DFT results

Q: What does rev-vdW-DF2//r2SCAN+rVV10 give for the reaction Si-H* + Hf(MeCp)2Me(OMe) → Si-Hf(MeCp)2(OMe)* + CH4 (Hf(MeCp)2Me(OMe) = methoxo(methyl)bis(methylcyclopentadienyl)hafnium) on silicon (100) surface, 2×1 dimer reconstruction, with one hydrogen atom on each dimer atom (slab cell with a surface area of 1.18 nm²) (remark: r2SCAN+rVV10 missed its lab check on barriers)?
A: The activation barrier (from the adsorbed state) is 1.30 eV and the transition-state energy (relative to the separated reactants) is 0.65 eV.